DFT results

Formula  System  Functional  Remark  log10 of the site-normalised net rate (s⁻¹) at 150 °C, parallel reactions not considered  log10 of the site-normalised net rate (s⁻¹) at 250 °C, parallel reactions not considered  log10 of the site-normalised net rate (s⁻¹) at 350 °C, parallel reactions not considered  log10 of the site-normalised net rate (s⁻¹) at 450 °C, parallel reactions not considered
amorphous SiO2 surface bearing 4.1 OH groups per nm²  reaction OH* + CF3COOH → O2CCF3* + H2O, 1.45 nm² surface unit cell, gas-phase pressure of 10 Pa  transition-state theory on r²SCAN+rVV10  this method missed its lab check on sticking probabilities; one patch of a glass that a learned potential made; the slab has a lower form  -3.2  -3.0  -2.9  -2.7